| compound | system | method | remark | normal component of stress at 16.5% extension [GPa] | normal component of stress at 18% extension [GPa] |
|---|---|---|---|---|---|
| Zn substituting for Cu at the Σ5 (310)[001] symmetric tilt grain boundary in fcc Cu | one Zn atom per 0.20 nm² of boundary, pulled along its normal at 0 K with the lateral lattice held, 40-site bicrystal 3.6 Å across at its narrowest with boundaries 12 Å apart, strain counted from the clean bicrystal's length, tension positive | RPBE | not fully relaxed | 8.4 | 8.3 |